DFT results

compound; space group; functional; result
Be2As2O7; P-1; GGA-PBEsol; bulk modulus 181 GPa
Ir₅Bi; P4/nmm; r²SCAN; energy of formation 0.0 eV per atom